DFT results

orthorhombic MnAu$_{2}$Sn$_{6}$ in Immm, #71 was studied in PBEsol, where its volume equals 23.5 Å³/atom. Within vdW-DF2, a (110)-oriented tetragonal Pd$_{3}$AuZn$_{4}$ surface in P4/mmm, #123 (8.2 Å slab) is found to have a work function of 4.48 eV. Within PBEsol+DMFT, the (001) surface of CoNi4 in I4/m (3.5 Å film) is found to have a calculated band gap of 0.00 eV. Within PBEsol, the neutral aluminum vacancy (site 1 of 9) in trigonal Pt$_{5}$NiAl$_{9}$ in P3m1, #156 (45-atom supercell, referenced to the pure elements) is found to have a defect formation energy of 2.41 eV. Within HSE06+D3(BJ), a two-dimensional (2D) nanosheet of monoclinic Hf$_{2}$Ti$_{2}$SnS$_{10}$ in C2/m, #12 (thickness 1 layer) is found to have a mean electron mass of 0.47 m_e. Within PET-OMat-S (machine-learned potential), rhombohedral Pb$_{3}$Sn$_{2}$STe$_{4}$ in R3m, #160 is found to have an energy of formation of -0.38 eV/atom. A neutral titanium antisite on the vanadium site (site 2 of 2) in trigonal TiV$_{2}$MoN$_{4}$ in P3m1, #156 (32-atom supercell, referenced to the pure elements) was studied in HSE06 (remark: doubtful: it includes the strain energy of another functional's geometry), where its defect formation energy equals -0.92 eV. Within PBEsol, monoclinic Hf$_{4}$NiGe$_{4}$ in C2/m, #12 is found to have an energy of formation of -0.72 eV/atom. Within HSE06, tin incorporated on the lead sublattice in tetragonal Cs$_{2}$PbCrCl$_{6}$ in I4/m, #87 (1/4 substitution) (remark: doubtful: it includes the strain energy of another functional's geometry) is found to have a substitution energy of 0.60 eV. rhombohedral RbNdS$_{2}$ in R$\bar{3}$m, #166 was studied in PBEsol, where its calculated band gap equals 0.00 eV. The (11-20) surface of Sc4C2SbTe in P-6m2 (8.6 Å film) was studied in r2SCAN+SOC (remark: doubtful: it includes the strain energy of another functional's geometry), where its surface energy equals 1.21 J/m2. MoOCl3 in P21/c was studied in r2SCAN, where its largest spin moment on one atom equals 0.453 μB. Within HSE06, orthorhombic CsPbIBr$_{2}$ in Pmn2$_{1}$, #31 is found to have a density of 4.878 g/cm³, a mean distance to the nearest neighbour of 3.190 Å, a lattice constant a of 4.707 Å, a lattice constant b of 10.36 Å, a lattice constant c of 17.50 Å and a mean distance from Br to its nearest neighbour of 3.051 Å. monoclinic Na$_{3}$Li$_{2}$RuO$_{4}$ in C2, #5 was studied in SevenNet-0 (machine-learned potential), where its volume equals 13.5 Å³/atom. a (110)-oriented tetragonal MgLaYAg surface in P4mm, #99 (5.3 Å slab) was studied in vdW-DF-C09 (remark: doubtful: it includes the strain energy of another functional's geometry), where its surface energy equals 1.19 J/m2. Within PET-OMat-S (machine-learned potential), the neutral nitrogen vacancy (next to 4 Ti) in orthorhombic HfTi$_{2}$N$_{4}$ in Cmcm, #63 (42-atom supercell, referenced to the pure elements) is found to have a defect formation energy of 1.95 eV.